| formula | space group | method | remark | formation energy per atom [eV/atom] |
|---|---|---|---|---|
| Ni6In5Sn | R32 | MACE-MPA-0 (machine-learned potential) | - | -0.07 |
| Ba2MnO2Cl2 | I4/mmm | rVV10 | not the ground state | -2.47 |